According to r²SCAN on HSE06 geometries, B incorporated on the C sublattice (BC) in zinc blende SiC (3C polytype, charge 0, spin 1/2, about C1 symmetry, nucleus: C with 4 Si at 1.89 to 1.91 Å, 3.04 Å from the atom with the most spin) (remark: in a test radical the isotropic part was over 25% off the all-electron value) has a ¹³C Fermi contact term a of 17.2 MHz and a dipolar part of the ¹³C hyperfine interaction, (A∥ − A_iso)/2 of 7.08 MHz.
According to PBEsol on HSE06 geometries, interstitial C (C_i) in diamond (C) (charge -1, spin 1/2, about C2v symmetry, nucleus: C with 3 C at 1.30 to 1.41 Å, part of the defect and with the most spin) has a ¹³C Fermi contact term a of 38.1 MHz, a dipolar part of the ¹³C hyperfine interaction, (A∥ − A_iso)/2 of 61.8 MHz and a spin density integrated over the atom's Voronoi cell of 0.521 electrons.
At the r²SCAN on HSE06 geometries level, C incorporated on the Si sublattice complexed with an O interstitial defect (C_Si–O_i) in β-Si3N4 (charge -1, spin 1/2, about C1 symmetry, nucleus: C with 1 O at 1.22 Å and 2 N at 1.42 to 1.43 Å, part of the defect, 3.2 Å from the atom with the most spin) (remark: this charge is never the stable one; in a test radical the isotropic part was over 25% off the all-electron value) shows a ¹³C Fermi contact term a of -0.30 MHz and a dipolar part of the ¹³C hyperfine interaction, (A∥ − A_iso)/2 of 0.41 MHz.
According to DD-PBE0 on HSE06 geometries, C incorporated on the B sublattice (CB) in hexagonal BN (at the measured lattice, charge 0, spin 1/2, about C3v symmetry, nucleus: C with 3 N at 1.41 Å, part of the defect and with the most spin) has a ¹³C Fermi contact term a of 116 MHz, a dipolar part of the ¹³C hyperfine interaction, (A∥ − A_iso)/2 of 69.4 MHz and a spin density integrated over the atom's Voronoi cell of 0.567 electrons.